## Nb4B2SnP (P-6m2, no. 187)
SevenNet-l3i5 (machine-learned potential) results
bulk elastic modulus: 154 GPa